Formula; Space group; Functional; Remark; ΔE_mix vs. Pmm2 MgSn₅O₆ and Pmm2 MgGe₅O₆ [meV atom⁻¹]
MgSn₂Ge₃O₆; Pmm2; r2SCAN+rVV10; doubtful: the cell and its end members may not have kept one structure; 24.72